According to DFT-r2SCAN, MoRhIr2 (Ama2) has a volume of 14.2 Å³/atom. At the r2SCAN+rVV10 shifted to the HSE06 gap level, K3Y2PuS6 (C2/m) shows a refractive index at long wavelengths of 2.07, an electronic permittivity of 4.30, a refractive index at 589 nm of 2.15, a birefringence at long wavelengths of 0.124, a birefringence at 589 nm of 0.155 and an onset of direct absorption at 1 per μm of 3.06 eV.